formula  space group  case  functional  remark  result
Cd3SSe2  C2/m  -  PET-OMat-S (machine-learned potential)  -  average volume per atom 22.9 Å³/atom
IrOsSrSe6  P312  -  GGA-PBEsol  -  average DOS within approximately ±0.2 eV of the Fermi level 0.584 states/eV per atom; G_VRH 19.32 GPa; VRH Young's modulus 52.57 GPa; c11 133.0 GPa; c12 86.47 GPa; c13 51.08 GPa
MgAgCsTe2  I-4m2  +3% uniaxial deformation along [100]  GGA-PBEsol  without LO-TO splitting  maximum zone-center phonon frequency (no LO-TO splitting) 248 cm-1
In2BaTe4  I422  -  GGA-PBEsol  -  average volume per atom 36.1 Å³/atom
BaSrNI  P-3m1  -  GGA-PBEsol  doubtful  ε(0) 28.8
Ir3CuAl4  P4/mmm  -  optPBE-vdW  -  calculated band gap 0.00 eV
MoTa  Cmmm  -  HSE06  -  average DOS within approximately ±0.2 eV of the Fermi level 0.588 states/eV per atom; mean carrier speed at the Fermi energy 8.079 10⁵ m/s
HgZn2SeTe2  Cm  -  HSE06  -  average Zn-site bond length (4 nearest neighbors) 2.603 Å
Ga4PAs3  Pm  -  PET-OMAD-S (machine-learned potential)  -  G_VRH 38.43 GPa; VRH Young's modulus 96.68 GPa; Poisson's ratio (Voigt–Reuss–Hill average) 0.258; empirical-model Hv 5.802 GPa; longitudinal acoustic velocity (polycrystalline average) 4.836 km s⁻¹; vt (polycrystal) 2.761 km s⁻¹
gold(III) phosphate  I-4  -  GGA-PBEsol  -  G_VRH 44.43 GPa; VRH Young's modulus 107.1 GPa; c11 236.0 GPa; c12 -52.82 GPa; c13 39.89 GPa
Al2Ta3  P4/mbm  -  optB88-vdW  -  average DOS within approximately ±0.2 eV of the Fermi level 0.327 states/eV per atom
ScYCa4Te6  C2/m  -  GGA-PBEsol  -  calculated band gap 0.00 eV
Bi2CdK2Rb2  R-3m  -  PET-OMat-S (machine-learned potential)  -  c44 3.74 GPa; Poisson's ratio (Voigt–Reuss–Hill average) 0.262; longitudinal acoustic velocity (polycrystalline average) 2.179 km s⁻¹; vt (polycrystal) 1.238 km s⁻¹; Debye temperature from elastic constants 110.4 K
AuAgBa2AsP  Cm  -  r²SCAN  -  ρ 7.070 g/cm^3; average nearest-neighbor distance ⟨dNN⟩ 2.881 Å; cell length a 19.71 Å; b 4.535 Å; unit cell dimension c 7.851 Å; interaxial angle β in the conventional cell 113.5 degrees
Sc3Ba3Ge2SbO14  P321  -  GGA-PBEsol  doubtful: the cell is unstable against strain in DFT  c11 29.40 GPa; c12 153.3 GPa; c13 54.00 GPa; c33 157.0 GPa; c44 -23.99 GPa
Ga2In3As3Sb2  Imm2  -  GGA-PBEsol  without LO-TO splitting  maximum zone-center phonon frequency (no LO-TO splitting) 235 cm-1
ordered Hf0.5Ti0.5Au  P4mm  (001) plane strained biaxially by -0.75%  HSE12  -  average volume per atom 17.9 Å³/atom
O1-nickel dioxide  -  -  r2SCAN+rVV10  -  average volume per atom 9.5 Å³/atom
Zn2Cd5Te7  Imm2  -  r²SCAN  -  heat of formation -0.56 eV/atom
AgPd2W  P4/mmm  under biaxial strain of +1.5% in the (001) plane, other dimensions fixed  LDA+SOC  -  average DOS within approximately ±0.2 eV of the Fermi level 0.489 states/eV per atom; mean carrier speed at the Fermi energy 5.200 10⁵ m/s
AlCuPt  Ama2  -  WC  doubtful: it includes the strain energy of another functional's geometry  heat of formation -0.59 eV/atom
CoSrO6Cl  P312  -  GGA-PBEsol  -  c13 55.85 GPa; c33 163.2 GPa; c44 46.74 GPa; Poisson's ratio (Voigt–Reuss–Hill average) 0.285; longitudinal acoustic velocity (polycrystalline average) 6.703 km s⁻¹; vt (polycrystal) 3.678 km s⁻¹
ZnIrBa2O6  Fm-3m  P = 12 GPa  GGA-PBEsol  not the ground state  lowest zone-center optical phonon frequency (negative if imaginary) 125.1 cm-1
AlTiIrTa  F-43m  -  MACE-MPA-0 (machine-learned potential)  not the ground state  longitudinal acoustic velocity (polycrystalline average) 4.961 km s⁻¹; vt (polycrystal) 2.170 km s⁻¹; Debye temperature from elastic constants 292.4 K